compound	space group	case	functional	remark	result
ZrCo₄Al₅	P4/mmm	-	MACE-MPA-0 (machine-learned potential)	-	C44 123.4 GPa; Poisson's ratio νH in the Hill approximation 0.252; aggregate compressional wave velocity VP 7.041 km s⁻¹; transverse wave speed cT in a polycrystalline solid 4.054 km s⁻¹; θD^el 571.5 K
Ba₂PbAl	R3m	-	PET-OMat-S (machine-learned potential)	-	C44 2.72 GPa; Poisson's ratio νH in the Hill approximation 0.311; aggregate compressional wave velocity VP 2.169 km s⁻¹; transverse wave speed cT in a polycrystalline solid 1.135 km s⁻¹; θD^el 106.3 K
In₄GeTe₃	I4/mmm	-	MACE-MPA-0 (machine-learned potential)	-	C44 12.89 GPa; Poisson's ratio νH in the Hill approximation 0.311; aggregate compressional wave velocity VP 3.094 km s⁻¹; transverse wave speed cT in a polycrystalline solid 1.620 km s⁻¹; θD^el 174.8 K
IrCo₆Pt	P6̄m2	-	MACE-MPA-0 (machine-learned potential)	-	C44 90.46 GPa; Poisson's ratio νH in the Hill approximation 0.294; aggregate compressional wave velocity VP 5.351 km s⁻¹; transverse wave speed cT in a polycrystalline solid 2.891 km s⁻¹; θD^el 419.3 K
TiNb₃C₂P₂	P3m1	-	MACE-MPA-0 (machine-learned potential)	-	C44 164.7 GPa; Poisson's ratio νH in the Hill approximation 0.263; aggregate compressional wave velocity VP 7.953 km s⁻¹; transverse wave speed cT in a polycrystalline solid 4.508 km s⁻¹; θD^el 628.3 K
Ga₅Al₃P₈	R3m	-	PET-OMAD-S (machine-learned potential)	-	C44 38.76 GPa; Poisson's ratio νH in the Hill approximation 0.267; Vickers hardness HV from an empirical formula 6.652 GPa; aggregate compressional wave velocity VP 6.320 km s⁻¹; transverse wave speed cT in a polycrystalline solid 3.562 km s⁻¹; θD^el 432.8 K
Co₅Ge	P3̄m1	-	MACE-MPA-0 (machine-learned potential)	doubtful: the cell is unstable against strain in DFT	C44 45.79 GPa; Poisson's ratio νH in the Hill approximation 0.403; aggregate compressional wave velocity VP 5.481 km s⁻¹; transverse wave speed cT in a polycrystalline solid 2.213 km s⁻¹; θD^el 331.6 K
LaCr2AlO6	R3	-	MACE-MPA-0+D3(BJ) (machine-learned potential)	not the ground state	C44 71.53 GPa; Poisson's ratio νH in the Hill approximation 0.319; aggregate compressional wave velocity VP 7.402 km s⁻¹; transverse wave speed cT in a polycrystalline solid 3.818 km s⁻¹; θD^el 571.9 K
La₂TiZnSb₂O₂	P4̄m2	-	SevenNet-l3i5 (machine-learned potential)	-	C44 17.41 GPa; Poisson's ratio νH in the Hill approximation 0.359; aggregate compressional wave velocity VP 3.728 km s⁻¹; transverse wave speed cT in a polycrystalline solid 1.748 km s⁻¹; θD^el 209.4 K
TiRuNi₂Si₅	P3m1	-	PET-OMat-S (machine-learned potential)	-	C44 65.85 GPa; Poisson's ratio νH in the Hill approximation 0.337; aggregate compressional wave velocity VP 6.589 km s⁻¹; transverse wave speed cT in a polycrystalline solid 3.265 km s⁻¹; θD^el 449.0 K
Al₅PSb₄	I4̄	-	PET-MAD-S 1.6 (machine-learned potential)	-	C44 41.08 GPa; Poisson's ratio νH in the Hill approximation 0.263; Vickers hardness HV from an empirical formula 4.730 GPa; aggregate compressional wave velocity VP 4.966 km s⁻¹; transverse wave speed cT in a polycrystalline solid 2.815 km s⁻¹; θD^el 309.0 K
Mg₂ZrGeO₆	R3	-	MACE-MPA-0 (machine-learned potential)	-	C44 90.30 GPa; Poisson's ratio νH in the Hill approximation 0.273; aggregate compressional wave velocity VP 7.873 km s⁻¹; transverse wave speed cT in a polycrystalline solid 4.401 km s⁻¹; θD^el 656.6 K
CuCr2SnO6	R3	-	SevenNet-0 (machine-learned potential)	-	C44 51.14 GPa; Poisson's ratio νH in the Hill approximation 0.323; aggregate compressional wave velocity VP 5.900 km s⁻¹; transverse wave speed cT in a polycrystalline solid 3.019 km s⁻¹; θD^el 452.1 K
Cs2ScCl5	P4/mmm	-	PET-OMAD-S (machine-learned potential)	-	C44 6.04 GPa; Poisson's ratio νH in the Hill approximation 0.251; aggregate compressional wave velocity VP 2.677 km s⁻¹; transverse wave speed cT in a polycrystalline solid 1.544 km s⁻¹; θD^el 157.5 K
Ba₃GeSe₄	P4/mmm	-	MACE-MPA-0 (machine-learned potential)	-	C44 14.15 GPa; Poisson's ratio νH in the Hill approximation 0.277; aggregate compressional wave velocity VP 3.907 km s⁻¹; transverse wave speed cT in a polycrystalline solid 2.169 km s⁻¹; θD^el 221.7 K
TaCo2Al5	I4/mmm	at 6 GPa	PET-OMAD-S (machine-learned potential)	-	C44 119.5 GPa; Poisson's ratio νH in the Hill approximation 0.213; aggregate compressional wave velocity VP 6.837 km s⁻¹; transverse wave speed cT in a polycrystalline solid 4.128 km s⁻¹; θD^el 578.7 K